Relaxed structures from a DFT study of W on Si's site near the interface of SiO2 on Si3N4

They can include metastable forms and reference structures, such as a clean host or a free molecule. Learned potentials proposed many of the starting structures, and made any amorphous part.

A periodic cell (H11N81O75Si96W, charge -3, net moment 1 μB), relaxed in r2SCAN:
264
Lattice="11.3 0 0 0 11.3 0 0.0291 0.0511 25.4063" pbc="T T T"
O 8.464 8.884 0.005
O 6.347 10.164 0.137
N 1.781 6.417 0.18
Si 6.919 8.639 0.253
Si 3.236 9.747 0.281
O 10.556 10.608 0.34
O 8.967 5.964 0.387
N 10.757 7.876 0.409
Si 9.651 2.21 0.663
O 5.02 6.007 0.839
N 4.239 8.42 0.813
N 1.705 9.256 0.835
O 11.112 2.862 0.893
Si 1.184 1.922 0.977
Si 3.501 3.825 1.114
Si 6.099 4.841 1.097
N 3.804 11.159 1.073
N 8.348 3.084 1.279
Si 5.536 10.929 1.27
Si 10.045 6.632 1.388
O 2.589 2.526 1.497
N 6.285 1.066 1.593
N 5.087 3.546 1.724
Si 1.549 6.075 1.791
N 6.68 8 1.85
N 9.277 0.842 1.857
N 11.212 5.485 1.949
Si 10.657 11.121 1.905
Si 7.797 1.597 2.074
N 0.714 0.873 2.237
N 2.743 4.928 2.202
N 7.135 5.291 2.434
Si 5.072 8.444 2.359
Si 1.342 9.159 2.524
Si 5.527 2.193 2.689
Si 8.068 3.897 2.772
N 5.244 10.083 2.801
Si 7.44 6.934 2.943
N 9.196 7.107 2.905
H 10.31 9.027 2.921
N 11.023 9.748 2.855
Si 3.779 11.024 2.857
N 1.514 7.505 2.987
N 7.092 2.564 3.399
Si 11.027 4.603 3.401
H 3.665 6.917 3.447
N 2.412 10.165 3.481
N 4.32 1.276 3.595
N 0.94 3.425 3.692
N 9.531 3.845 3.707
Si 2.461 4.24 3.733
N 4.45 7.508 3.679
Si 0.749 1.702 3.809
H 9.747 1.801 4.056
N 10.514 1.302 4.474
Si 9.714 6.698 4.531
N 2.492 5.66 4.64
N 11.218 5.974 4.61
Si 1.401 6.899 4.631
N 6.879 7.365 4.586
N 1.993 1.136 4.892
N 3.485 3.521 4.926
Si 3.557 1.862 5.068
N 8.502 5.533 5.139
Si 5.288 7.207 5.141
Si 1.927 10.706 5.062
H 7.453 2.452 5.191
Si 9.092 3.986 5.424
N 0.371 10.405 5.666
Si 10.338 0.313 5.795
N 9.321 7.761 5.85
N 8.12 2.683 5.941
Si 3.342 4.974 5.894
Si 7.838 6.828 5.924
N 4.9 5.662 6.003
N 1.907 7.673 6.148
N 3.116 10.131 6.197
H 10.976 4.881 6.312
H 5.608 10.701 6.265
N 8.977 10.668 6.277
N 5.111 8.274 6.543
N 4.225 1.532 6.645
N 10.269 4.213 6.603
Si 3.392 8.513 6.758
Si 9.353 9.067 6.89
Si 4.355 11.117 6.89
N 10.788 0.831 7.341
N 2.303 5.145 7.313
Si 5.83 5.262 7.412
N 7.04 6.547 7.397
Si 0.418 10.627 7.371
Si 7.53 2.467 7.534
N 6.123 3.538 7.615
Si 1.856 6.774 7.683
N 7.747 9.146 7.75
Si 6.366 8.132 7.847
Si 8.053 10.881 7.758
N 6.863 0.842 7.882
N 10.817 9.272 7.94
Si 4.73 2.545 8.048
N 1.686 0.177 8.148
Si 10.322 3.742 8.208
N 0.657 3.116 8.257
N 3.194 7.665 8.283
Si 0.584 1.454 8.47
N 8.982 2.683 8.502
Si 2.013 4.044 8.595
N 4.31 10.791 8.602
N 4.936 5.535 8.831
N 3.342 3.103 8.863
N 0.617 6.942 8.902
Si 5.713 0.349 9.184
N 8.926 11.148 9.217
Si 0.303 8.599 9.292
Si 4.314 7.003 9.421
Si 2.693 10.932 9.407
N 10.259 4.843 9.53
N 5.635 8.135 9.46
Si 9.459 1.454 9.634
N 5.187 1.856 9.646
H 5.283 4.957 9.588
N 1.756 9.515 9.865
N 11.137 1.296 10.031
N 1.74 4.834 10.118
H 9.42 4.774 10.087
Si 0.272 5.734 10.157
N 6.479 10.634 10.289
Si 3.652 2.248 10.381
N 2.633 0.893 10.592
Si 8.057 11.175 10.685
Si 5.857 9.136 10.84
N 10.922 8.699 10.869
N 8.406 1.575 10.974
N 3.873 6.487 11.021
H 8.809 7.069 10.981
Si 2.935 5.002 11.322
Si 0.725 1.085 11.525
Si 1.176 9.278 11.462
N 3.679 3.461 11.687
Si 9.981 7.552 11.727
N 11.168 6.252 11.793
O 7.01 8.73 11.948
N 4.45 9.168 11.909
Si 3.744 7.633 12.306
N 0.927 10.732 12.274
N 8.637 10.773 12.272
N 2.026 8.027 12.397
Si 8.969 1.202 12.534
N 10.597 1.633 12.691
O 2.221 5.414 12.744
Si 1.142 6.62 12.905
O 5.555 4.688 13.022
Si 7.379 9.94 13.019
N 6.023 11.057 13.046
Si 4.416 3.518 13.291
N 9.579 8.144 13.293
Si 4.554 10.235 13.322
H 10.139 8.967 13.499
O 3.225 11.12 13.57
O 7.876 1.701 13.661
O 5.234 2.196 13.683
N 4.63 7.042 13.765
Si 1.641 10.793 13.803
O 7.423 6.708 13.931
Si 6.392 1.14 13.983
Si 5.962 5.934 13.97
Si 11.287 1.91 14.183
O 0.965 3.189 14.366
O 0.798 6.882 14.486
Si 8.39 7.92 14.514
O 0.884 0.624 14.641
O 3.45 3.767 14.623
O 1.429 9.45 14.668
N 7.528 9.417 14.663
N 4.811 9.536 14.913
O 10.105 2.051 15.264
Si 4.471 7.914 15.252
O 6.121 5.168 15.409
Si 1.469 8.038 15.436
O 6.339 0.509 15.494
Si 2.117 3.354 15.505
Si 6.246 10.171 15.658
O 2.99 7.636 15.807
O 9.124 7.741 15.943
O 2.346 1.919 16.285
O 5.57 7.414 16.37
O 1.507 4.407 16.622
Si 6.288 5.999 16.787
Si 10.151 1.989 16.862
O 10.515 5.828 16.942
O 0.783 8.26 16.876
O 8.662 1.567 17.27
Si 9.294 6.817 17.267
O 6.137 9.971 17.278
Si 1.625 0.928 17.396
O 11.314 0.984 17.351
O 7.799 6.146 17.355
O 1.932 10.614 17.413
O 10.484 3.396 17.512
Si 0.169 4.67 17.59
O 5.454 5.206 17.884
Si 1.242 9.281 18.074
O 4.614 2.801 18.337
Si 7.895 1.834 18.653
O 7.181 3.291 18.703
O 9.616 7.582 18.668
Si 5.796 10.779 18.657
O 4.334 0.161 18.772
O 6.765 0.732 18.788
O 2.213 1.555 18.772
Si 5.686 3.921 18.827
O 11.137 9.705 18.774
Si 3.783 1.653 19.145
O 0.44 4.962 19.108
O 2.257 8.51 19.095
Si 9.984 8.886 19.575
O 8.965 1.56 19.814
O 8.562 9.637 19.782
O 6.021 9.834 19.959
O 5.497 4.51 20.309
O 3.751 6.526 20.363
Si 2.474 7.555 20.43
O 1.153 6.67 20.602
O 3.938 2.139 20.67
O 1.867 3.841 20.72
Si 0.724 5.049 20.794
Si 7.366 9.829 20.881
O 10.578 8.788 21.087
Si 8.923 1.005 21.335
O 10.525 4.487 21.332
Si 4.704 5.558 21.263
O 10.22 0.091 21.606
Si 3.023 3.131 21.588
O 7.638 11.297 21.565
O 2.854 8.561 21.657
O 5.801 6.44 22.031
O 7.263 8.643 21.979
O 8.917 2.375 22.185
O 3.845 4.474 22.197
Si 10.843 10.008 22.158
O 1.116 10.344 22.346
Si 10.048 3.516 22.563
O 1.184 5.419 22.602
O 2.535 2.131 22.725
Si 6.814 7.356 22.904
Si 2.19 9.277 22.938
O 11.296 2.668 23.078
O 8.11 6.442 23.269
O 10.112 9.526 23.511
O 1.231 8.25 23.736
Si 1.47 2.826 23.807
O 9.334 4.286 23.815
W 2.336 5.207 23.949
O 3.774 6.718 23.923
O 3.242 9.872 24.035
N 6.182 7.787 24.427
Si 8.327 5.356 24.473
H 9.49 1.73 24.725
O 1.436 1.512 24.873
O 3.696 4.196 24.976
O 6.91 4.774 25.046
Si 4.697 7.195 25.117
Si 10.008 9.291 25.103
Si 1.123 7.957 25.318

A periodic cell (H11N81O75Si96W, charge -2, net moment 2 μB), relaxed in r2SCAN:
264
Lattice="11.3 0 0 0 11.3 0 0.0291 0.0511 25.4063" pbc="T T T"
O 6.335 10.158 0.138
N 1.767 6.45 0.244
Si 6.918 8.642 0.256
Si 3.246 9.744 0.293
O 10.56 10.604 0.336
O 8.988 5.956 0.371
N 10.744 7.883 0.422
Si 9.662 2.212 0.668
N 4.228 8.398 0.821
O 11.133 2.862 0.885
O 5.038 5.989 0.853
N 1.71 9.27 0.859
Si 1.191 1.901 1.001
Si 6.125 4.825 1.105
N 3.809 11.155 1.082
Si 3.529 3.802 1.162
N 8.36 3.088 1.286
Si 5.541 10.928 1.281
Si 10.04 6.628 1.4
O 2.596 2.511 1.507
N 6.297 1.059 1.605
N 5.11 3.535 1.749
N 9.287 0.843 1.844
N 6.682 7.994 1.848
Si 1.554 6.09 1.866
Si 10.656 11.112 1.908
N 11.22 5.487 1.962
Si 7.809 1.597 2.078
N 0.716 0.858 2.247
N 2.744 4.918 2.219
N 7.153 5.287 2.436
Si 5.074 8.435 2.372
Si 1.345 9.17 2.552
Si 5.546 2.178 2.715
Si 8.081 3.894 2.787
N 5.247 10.075 2.804
N 9.198 7.106 2.907
H 10.31 9.021 2.94
N 11.02 9.742 2.858
Si 3.786 11.02 2.873
Si 7.441 6.931 2.953
N 1.519 7.51 3.013
N 7.111 2.555 3.407
Si 11.03 4.599 3.42
H 3.671 6.903 3.46
N 2.419 10.166 3.495
N 4.329 1.27 3.607
N 0.941 3.417 3.697
N 9.54 3.839 3.72
N 4.452 7.5 3.686
Si 0.748 1.693 3.826
Si 2.459 4.23 3.758
H 9.753 1.831 4.088
N 10.51 1.288 4.47
Si 9.712 6.697 4.538
N 11.219 5.974 4.616
N 6.878 7.366 4.588
N 2.491 5.657 4.651
Si 1.401 6.896 4.664
N 1.998 1.132 4.898
N 3.487 3.516 4.939
Si 3.561 1.856 5.084
N 8.496 5.531 5.129
Si 1.93 10.703 5.081
H 7.462 2.443 5.202
Si 5.29 7.203 5.153
Si 9.09 3.99 5.441
N 0.37 10.399 5.666
Si 10.333 0.304 5.798
Si 3.345 4.973 5.91
Si 7.838 6.825 5.928
N 9.321 7.755 5.852
N 8.126 2.679 5.95
N 4.904 5.657 6.007
N 1.904 7.673 6.163
N 3.121 10.124 6.203
H 10.957 4.912 6.342
H 5.612 10.692 6.266
N 8.973 10.659 6.275
N 5.111 8.269 6.55
N 4.231 1.524 6.65
N 10.255 4.236 6.623
Si 3.395 8.508 6.773
Si 9.351 9.062 6.895
Si 4.362 11.108 6.896
N 10.786 0.826 7.338
N 2.303 5.143 7.319
Si 5.833 5.254 7.419
N 7.042 6.54 7.398
Si 0.413 10.621 7.375
Si 7.531 2.461 7.543
N 6.125 3.531 7.616
Si 1.855 6.77 7.699
N 7.746 9.139 7.75
Si 8.051 10.875 7.759
N 6.861 0.836 7.884
Si 6.368 8.125 7.856
N 10.814 9.264 7.939
N 1.685 0.172 8.142
Si 4.731 2.54 8.053
Si 10.317 3.741 8.223
N 0.652 3.113 8.253
N 3.195 7.659 8.292
Si 0.583 1.451 8.466
N 8.983 2.676 8.507
Si 2.009 4.038 8.598
N 4.309 10.783 8.606
N 4.937 5.526 8.835
N 3.338 3.095 8.859
N 0.611 6.935 8.907
Si 5.712 0.342 9.188
N 8.928 11.138 9.213
Si 0.296 8.593 9.295
Si 4.317 6.995 9.427
Si 2.688 10.925 9.406
N 10.253 4.838 9.545
N 5.636 8.126 9.463
Si 9.46 1.443 9.635
N 5.185 1.85 9.648
H 5.283 4.948 9.592
N 1.75 9.51 9.861
N 11.139 1.288 10.025
H 9.426 4.748 10.117
N 1.736 4.828 10.12
Si 0.268 5.727 10.165
N 6.48 10.623 10.286
Si 3.648 2.243 10.378
N 2.626 0.889 10.588
Si 8.058 11.162 10.679
Si 5.852 9.131 10.841
N 10.918 8.693 10.871
N 8.401 1.563 10.97
N 3.871 6.484 11.023
H 8.802 7.065 10.992
Si 2.933 5 11.322
Si 0.732 1.073 11.515
Si 1.173 9.27 11.461
N 3.687 3.461 11.676
Si 9.976 7.549 11.734
N 11.163 6.247 11.8
N 4.44 9.17 11.905
O 6.999 8.721 11.953
Si 3.74 7.632 12.304
N 0.93 10.723 12.271
N 8.634 10.757 12.265
N 2.022 8.021 12.396
Si 8.968 1.185 12.527
N 10.595 1.612 12.674
O 2.22 5.408 12.744
Si 1.141 6.613 12.905
O 5.572 4.699 13.001
Si 7.369 9.94 13.012
N 6.017 11.057 13.04
Si 4.441 3.522 13.264
N 9.581 8.146 13.3
Si 4.546 10.239 13.316
H 10.136 8.976 13.496
O 3.222 11.133 13.569
O 7.889 1.68 13.668
O 5.257 2.204 13.661
N 4.627 7.043 13.762
Si 1.641 10.789 13.799
O 7.424 6.717 13.941
Si 6.396 1.137 13.977
Si 5.964 5.94 13.96
Si 11.293 1.895 14.154
O 1.001 3.154 14.292
O 0.801 6.876 14.488
Si 8.383 7.938 14.512
O 0.865 0.603 14.647
O 3.477 3.764 14.598
O 1.447 9.446 14.669
N 7.515 9.428 14.659
N 4.798 9.539 14.909
O 10.123 2.09 15.242
Si 4.466 7.915 15.248
Si 2.136 3.331 15.437
O 6.114 5.168 15.398
Si 1.473 8.033 15.431
O 6.323 0.515 15.492
Si 6.231 10.176 15.651
O 2.99 7.628 15.818
O 9.1 7.791 15.956
O 2.351 1.917 16.262
O 5.567 7.42 16.367
O 1.49 4.406 16.518
Si 10.15 1.988 16.833
O 10.474 5.83 16.845
Si 6.282 6.003 16.77
O 0.774 8.255 16.868
O 8.661 1.566 17.238
Si 9.277 6.829 17.242
O 11.314 0.991 17.333
O 7.792 6.149 17.346
O 6.117 9.978 17.275
Si 1.624 0.93 17.372
Si 0.146 4.676 17.436
O 1.926 10.611 17.431
O 10.477 3.398 17.499
O 5.457 5.206 17.874
Si 1.206 9.282 18.064
O 4.626 2.807 18.35
Si 7.902 1.828 18.626
O 2.208 1.578 18.746
O 7.198 3.291 18.696
O 9.639 7.551 18.663
O 11.094 9.722 18.739
Si 5.789 10.786 18.652
O 4.328 0.174 18.793
O 6.767 0.734 18.779
Si 5.707 3.928 18.815
O 0.479 5.031 18.945
Si 3.773 1.666 19.136
O 2.157 8.477 19.13
Si 9.973 8.878 19.556
O 8.988 1.546 19.776
O 8.55 9.612 19.779
O 6.013 9.848 19.962
O 5.523 4.529 20.298
O 3.756 6.546 20.297
Si 2.45 7.526 20.439
Si 0.661 5.014 20.564
O 3.885 2.169 20.667
O 1.804 3.866 20.731
O 1.175 6.571 20.712
Si 7.36 9.841 20.876
O 10.599 8.786 21.061
Si 4.715 5.597 21.212
Si 8.943 1.008 21.301
O 10.549 4.504 21.264
O 7.654 11.313 21.545
O 10.236 0.092 21.597
Si 3.02 3.208 21.559
O 2.833 8.507 21.683
O 5.774 6.492 22.014
O 7.259 8.674 21.994
O 8.95 2.394 22.132
O 3.817 4.554 22.144
Si 10.85 10.002 22.141
O 1.125 10.334 22.347
Si 10.056 3.547 22.519
O 2.564 2.306 22.784
O 1.101 5.48 22.927
Si 6.806 7.379 22.895
Si 2.191 9.268 22.95
O 11.307 2.717 23.063
O 8.094 6.453 23.257
O 10.126 9.516 23.498
O 9.341 4.322 23.758
O 1.243 8.252 23.774
Si 1.432 2.827 23.857
O 3.784 6.668 23.964
O 3.25 9.86 24.043
W 2.317 5.293 24.14
N 6.178 7.789 24.427
Si 8.33 5.367 24.456
H 9.508 1.758 24.718
O 1.431 1.506 24.88
O 3.698 4.172 25.019
O 6.922 4.771 25.042
Si 4.729 7.183 25.144
Si 10.001 9.296 25.093
Si 1.099 8.001 25.355
O 8.485 8.939 25.385

A periodic cell (H11N81O75Si96W), relaxed in r2SCAN:
264
Lattice="11.3 0 0 0 11.3 0 0.0291 0.0511 25.4063" pbc="T T T"
O 6.246 10.135 0.12
N 1.619 6.42 0.265
Si 6.883 8.645 0.259
Si 3.222 9.702 0.288
O 10.562 10.619 0.332
O 8.95 5.965 0.374
N 10.665 7.906 0.447
Si 9.639 2.22 0.667
N 4.173 8.332 0.822
O 11.119 2.868 0.885
O 5.026 5.938 0.852
N 1.683 9.241 0.88
Si 1.176 1.907 1.026
Si 6.136 4.79 1.103
N 3.761 11.124 1.081
Si 3.512 3.801 1.212
N 8.33 3.086 1.293
Si 5.496 10.917 1.278
Si 9.981 6.635 1.42
N 6.27 1.036 1.61
O 2.571 2.521 1.562
N 5.095 3.512 1.744
N 9.265 0.844 1.831
N 6.643 7.977 1.842
Si 1.506 6.104 1.943
Si 10.631 11.118 1.91
N 11.179 5.498 1.983
Si 7.782 1.586 2.073
N 2.709 4.934 2.236
N 0.697 0.853 2.253
N 7.132 5.274 2.443
Si 5.035 8.409 2.376
Si 1.307 9.173 2.578
Si 5.522 2.151 2.725
Si 8.054 3.88 2.803
N 5.203 10.05 2.796
N 9.156 7.113 2.918
N 10.984 9.745 2.861
Si 3.749 11.001 2.878
Si 7.401 6.922 2.962
N 1.483 7.514 3.044
H 10.268 9.03 2.951
N 7.085 2.536 3.41
Si 10.992 4.595 3.443
H 3.643 6.87 3.469
N 2.387 10.155 3.514
N 4.3 1.25 3.617
N 0.905 3.412 3.706
N 9.509 3.825 3.737
N 4.415 7.479 3.691
Si 0.719 1.685 3.836
Si 2.421 4.221 3.78
H 9.728 1.845 4.088
N 10.473 1.274 4.453
Si 9.674 6.699 4.546
N 11.181 5.973 4.63
N 6.839 7.364 4.591
N 2.451 5.648 4.67
Si 1.365 6.89 4.702
N 1.965 1.124 4.912
N 3.457 3.505 4.947
Si 3.532 1.843 5.095
N 8.456 5.531 5.119
Si 1.899 10.695 5.099
H 7.425 2.443 5.199
Si 5.254 7.192 5.16
Si 9.047 3.995 5.456
N 0.332 10.383 5.664
Si 10.287 0.287 5.775
Si 3.318 4.962 5.923
Si 7.8 6.819 5.929
N 9.284 7.75 5.86
N 8.079 2.684 5.955
N 4.875 5.644 6.012
N 1.873 7.667 6.189
N 3.085 10.117 6.23
N 8.926 10.657 6.266
H 10.887 4.96 6.359
H 5.566 10.659 6.39
N 10.201 4.271 6.645
N 5.077 8.255 6.557
N 4.188 1.516 6.671
Si 3.367 8.498 6.791
Si 9.305 9.061 6.896
Si 4.298 11.109 6.954
N 10.748 0.831 7.305
N 2.282 5.14 7.336
Si 5.798 5.246 7.429
N 7.013 6.525 7.401
Si 0.369 10.617 7.371
Si 7.483 2.465 7.545
N 6.076 3.52 7.642
Si 1.835 6.764 7.725
N 7.707 9.136 7.744
Si 7.99 10.872 7.744
N 6.81 0.847 7.911
Si 6.341 8.11 7.855
N 10.771 9.266 7.946
N 1.651 0.183 8.13
Si 4.689 2.526 8.079
Si 10.269 3.772 8.239
N 0.603 3.135 8.265
N 3.173 7.658 8.317
Si 0.552 1.471 8.397
N 8.944 2.691 8.494
Si 1.973 4.044 8.614
N 4.235 10.817 8.683
N 4.904 5.516 8.845
N 3.28 3.068 8.87
N 0.587 6.927 8.926
Si 5.679 0.346 9.233
N 8.896 11.139 9.179
Si 0.247 8.582 9.294
Si 4.306 6.992 9.443
Si 2.611 10.94 9.422
N 5.632 8.118 9.465
Si 9.427 1.437 9.571
N 10.23 4.835 9.586
H 5.277 4.955 9.604
N 5.11 1.836 9.703
N 1.705 9.522 9.856
N 11.108 1.24 9.953
N 1.722 4.821 10.145
H 9.387 4.787 10.14
Si 0.253 5.722 10.199
N 6.491 10.623 10.289
Si 3.578 2.275 10.407
N 2.429 0.969 10.653
Si 8.076 11.164 10.673
Si 5.899 9.112 10.841
N 10.908 8.666 10.886
N 8.459 1.567 10.961
N 3.879 6.471 11.04
H 8.8 7.026 11.044
Si 2.929 5.006 11.344
Si 0.667 0.842 11.359
Si 1.183 9.192 11.457
N 3.665 3.457 11.7
N 11.174 6.237 11.838
Si 9.975 7.523 11.771
O 7.083 8.734 11.927
N 4.505 9.144 11.909
N 8.736 10.757 12.235
Si 3.78 7.622 12.321
N 0.971 10.658 12.266
N 2.05 7.993 12.383
Si 9.095 1.178 12.481
N 10.815 1.579 12.573
O 2.225 5.39 12.773
Si 1.161 6.604 12.936
O 5.581 4.722 12.975
Si 7.469 9.939 13.003
N 6.121 11.062 13.012
Si 4.491 3.518 13.259
N 9.613 8.138 13.331
Si 4.661 10.228 13.296
O 3.332 11.132 13.444
H 10.202 8.939 13.546
O 8.013 1.692 13.61
O 5.364 2.222 13.611
N 4.651 7.05 13.777
Si 1.787 10.744 13.756
Si 6.508 1.155 13.934
O 7.447 6.737 13.939
Si 5.993 5.947 13.955
Si 0.103 1.804 14.139
O 0.962 3.15 14.369
O 0.863 6.899 14.517
Si 8.408 7.943 14.537
O 1.11 0.622 14.577
O 3.502 3.72 14.572
O 1.608 9.433 14.649
N 7.578 9.451 14.652
N 4.867 9.559 14.9
O 10.147 1.65 15.123
Si 4.532 7.934 15.264
O 6.16 5.157 15.375
O 6.42 0.546 15.454
Si 2.172 3.355 15.453
Si 1.56 8.044 15.46
Si 6.302 10.212 15.643
O 3.07 7.639 15.874
O 9.11 7.822 15.985
O 2.389 1.974 16.317
O 5.668 7.429 16.343
O 1.576 4.493 16.487
Si 10.156 1.967 16.697
Si 6.353 5.994 16.747
O 10.406 3.53 16.859
O 10.616 5.996 16.921
O 0.816 8.339 16.853
O 8.703 1.588 17.223
Si 0.148 4.67 17.291
O 7.867 6.107 17.327
Si 9.314 6.87 17.271
O 6.168 10.016 17.262
Si 1.662 1.016 17.446
O 0.059 1.183 17.427
O 1.914 10.693 17.462
O 5.501 5.207 17.834
Si 1.216 9.345 18.073
O 4.687 2.83 18.401
Si 7.956 1.845 18.617
Si 5.837 10.809 18.649
O 7.269 3.312 18.669
O 9.611 7.59 18.703
O 11.093 9.758 18.74
O 4.377 0.195 18.795
O 6.821 0.753 18.781
O 2.274 1.622 18.816
Si 5.784 3.955 18.801
O 0.325 4.599 18.874
O 2.162 8.522 19.129
Si 3.844 1.684 19.183
Si 9.984 8.915 19.572
O 9.037 1.573 19.775
O 8.581 9.671 19.816
O 6.043 9.866 19.961
O 3.765 6.544 20.225
O 5.654 4.61 20.265
Si 0.66 4.889 20.426
O 1.15 6.457 20.433
Si 2.422 7.47 20.361
O 3.955 2.158 20.726
O 1.859 3.841 20.724
Si 7.376 9.884 20.893
Si 4.767 5.638 21.142
O 10.629 8.798 21.069
Si 8.961 1.032 21.298
O 10.614 4.521 21.308
O 7.662 0.061 21.555
O 10.251 0.116 21.622
Si 3.102 3.252 21.56
O 2.724 8.364 21.697
O 5.748 6.591 21.98
O 7.283 8.728 22.03
O 8.967 2.418 22.136
O 3.924 4.581 22.076
Si 10.849 10.016 22.149
O 1.13 10.319 22.377
Si 10.061 3.564 22.524
O 2.629 2.447 22.851
O 1.363 5.617 22.85
Si 6.808 7.412 22.877
Si 2.158 9.207 22.943
O 11.32 2.746 23.086
O 8.073 6.455 23.246
O 10.112 9.521 23.501
O 9.365 4.353 23.766
O 1.202 8.219 23.806
Si 1.431 2.856 23.866
O 3.796 6.563 23.991
O 3.232 9.775 24.038
W 2.282 5.389 24.27
Si 8.313 5.373 24.445
N 6.166 7.776 24.425
H 9.492 1.781 24.71
O 1.467 1.564 24.899
O 6.913 4.754 25.03
O 3.59 4.176 25.054
Si 9.952 9.333 25.091
Si 4.758 7.146 25.158
Si 0.996 8.04 25.378
O 8.436 9.006 25.39
